Simulation summary

cuprite Cu2O, nearest-neighbor Cl_O–Na_Cu pair, defect charge of +1
functional: r²SCAN
remark: such values missed their lab check, which had only other elements
ΔE_B(Cu 2p) w.r.t. perfect bulk (initial-state approx., 1 atom, 2.7 Å from defect center): 0.58 eV
ΔE_B(Cu 2p) w.r.t. perfect bulk (initial-state approx., 1 atom, 2.9 Å from defect center): 0.73 eV
ΔE_B(Cu 2p) relative to the perfect crystal (initial state, mean of 2 atoms 3.1 Å from the defect centre): 0.38 eV
ΔE_B(Cu 2p) w.r.t. perfect bulk (initial-state approx., 1 atom, 3.2 Å from defect center): 0.74 eV
ΔE_B(Cu 2p) w.r.t. perfect bulk (initial-state approx., 1 atom, 3.3 Å from defect center): 0.29 eV
ΔE_B(Cu 2p) relative to the perfect crystal (initial state, mean of 2 atoms 3.4 Å from the defect centre): 0.32 eV